Simulation summary

| formula | symmetry | method | result |
|---|---|---|---|
| Sc₃Pd₃Zn₂ | No. 193 | r2SCAN | ρλ along the worst axis 17.3 ×10⁻¹⁶ Ω m² |
| Pr₃Cu₃Sb₄ | No. 220 | r2SCAN shifted to the HSE06 gap | absorption coefficient at 589 nm from direct transitions 63 per μm; maximum theoretical PV efficiency for a 0.5-micrometer-thick absorber (direct absorption only) 10.8 % |